LDA predicts that a neutral Al vacancy (site 3 of 5) in Al5P4As (space group R3m) (30-atom cell) has a mean outward shift of the defect site's first shell of neighbours of -0.143 Å and a largest shift of a host atom of 0.149 Å.
PBE predicts that GaAl4P5 (space group Imm2) (remark: without LO-TO splitting) has a highest zone-center phonon of 439 cm⁻¹.
PBE+D3 predicts that BiAsSb6Se12 (space group Pm) (remark: doubtful: it includes the strain energy of another functional's geometry) has a formation energy of -0.25 eV per atom.
PBEsol predicts that a nanosheet of As2SSe2 has a lattice constant a of 3.668 Å, a lattice constant b of 9.187 Å and a height between the outermost atoms of 5.750 Å.
PBE+D3(BJ) predicts that a nanosheet of 1T-titanium ditelluride (space group P-3m1) (5 layers) has a cleavage energy of 0.69 J/m².
r2SCAN predicts that the (001) facet of Bi2In2Ni3 (space group C2/m) (10.5 Å film) has a work function of 3.90 eV.
PBE+D3 gives SnAuLi (space group P6_3/mmc) a density of states within about 0.4 eV of the Fermi level of 0.283 states/eV per atom.
MACE-MPA-0 (machine-learned potential) predicts that Te on the As site in Ga4P2AsSb (space group R3m) (1 in 4) has a substitution energy of 0.26 eV.
PBE+D3 predicts that the (010) facet of MgCaF4 (space group Cmmm) (3.6 Å film) has an electron affinity of 3.17 eV.
PBEsol+U gives a neutral interstitial Cu atom in ZnAg2O4 (space group I4_1/amd) (28-atom cell) a net spin moment of the cell of 1 μB and a largest spin moment on one atom of 0.569 μB.
AM05+U gives TaVO4 (space group Pmn2_1) a magnetic moment of 0.33 μB per atom.
PBEsol gives the (110) facet of AgMg2Li (space group Fm-3m) (7.1 Å film) a work function of 3.82 eV.